DFT results

Ti5O in Immm | DFT-r2SCAN | shear modulus 52 GPa | Young's modulus 140 GPa
PbSnTe2 in R-3m | r2SCAN+rVV10 | shear modulus 30 GPa | Young's modulus 73 GPa
Ni6GeO8 in Fm-3m | r2SCAN+U+rVV10 | shear modulus 104 GPa | Young's modulus 264 GPa
barium hexafluoroplumbate(IV) (BaPbF6) in R-3 | DFT-r2SCAN | shear modulus 24 GPa | Young's modulus 60 GPa
Pd4Cu2AgH3 in I4mm | r2SCAN+rVV10 | shear modulus 48 GPa | Young's modulus 131 GPa
ThPtSb3 in Pbcm | DFT-r2SCAN | shear modulus 32 GPa | Young's modulus 86 GPa
Ta2IrC in R-3m | DFT-r2SCAN | shear modulus 129 GPa | Young's modulus 337 GPa
FeNi2BeB2 in Fmm2 | DFT-r2SCAN | shear modulus 78 GPa | Young's modulus 210 GPa
Sr2CaNb4O8Te in P21/m | DFT-r2SCAN | shear modulus 59 GPa | Young's modulus 152 GPa
Sr4CdSi7 in C2 | DFT-r2SCAN | shear modulus 38 GPa | Young's modulus 92 GPa
Pd2HfS6 in R-3m | r2SCAN+rVV10 | shear modulus 23 GPa | Young's modulus 59 GPa
BaLaThCu3Sb4 in P1 | r2SCAN+rVV10 | shear modulus 47 GPa | Young's modulus 117 GPa
hP12-tungsten diboride in P63/mmc | DFT-r2SCAN | shear modulus 238 GPa | Young's modulus 578 GPa
Ta2MoFe in Fm-3m | DFT-r2SCAN | shear modulus 107 GPa | Young's modulus 276 GPa
CdSc2S4 thiospinel | r2SCAN+rVV10 | shear modulus 26 GPa | Young's modulus 70 GPa
zircon-type ZrSiO4 | DFT-PBEsol | shear modulus 101 GPa | Young's modulus 264 GPa; vs measured: shear modulus 109 GPa (zircon, single crystal, 298 K, isotropic average, nonmetamict), Young's modulus 165 GPa (zircon, ceramic, 298 K)
Sc6O5 in C2/m | DFT-r2SCAN | shear modulus 84 GPa | Young's modulus 216 GPa
Sn4WO11 in P21/c | DFT-r2SCAN | shear modulus 87 GPa | Young's modulus 222 GPa
Be3CoS4 in P3m1 | DFT-r2SCAN | shear modulus 57 GPa | Young's modulus 141 GPa
DyMg in Pm-3m | DFT-r2SCAN | shear modulus 22 GPa | Young's modulus 56 GPa
PtSiS in P213 | r2SCAN+D4 | shear modulus 94 GPa | Young's modulus 237 GPa
LiPtAl2 in Fm-3m | DFT-r2SCAN | shear modulus 70 GPa | Young's modulus 180 GPa
InTaS2 in P-6m2 | DFT-r2SCAN | shear modulus 32 GPa | Young's modulus 81 GPa
MgIr3O8 in Cmmm | DFT-r2SCAN | shear modulus 100 GPa | Young's modulus 264 GPa
YBe3O3F3 in R3 | DFT-r2SCAN | shear modulus 72 GPa | Young's modulus 182 GPa
SrAg6Al4Ge2O12 in Cm | DFT-r2SCAN | shear modulus 61 GPa | Young's modulus 160 GPa
LaScNi2Bi2 in P-4m2 | DFT-r2SCAN | shear modulus 47 GPa | Young's modulus 119 GPa
CuNbO3 in R3c | r2SCAN+U | shear modulus 42 GPa | Young's modulus 115 GPa
NaBa2InTe3 in R3m | r2SCAN+rVV10 | shear modulus 9 GPa | Young's modulus 23 GPa
FeCrO2(OH)2 in R3m | r2SCAN+rVV10 | shear modulus 43 GPa | Young's modulus 116 GPa
Zn(C2H3O2)2·2H2O in C2/c | r2SCAN+rVV10 | shear modulus 8 GPa | Young's modulus 22 GPa
MnTaTe in F-43m | r2SCAN+rVV10 | shear modulus 93 GPa | Young's modulus 241 GPa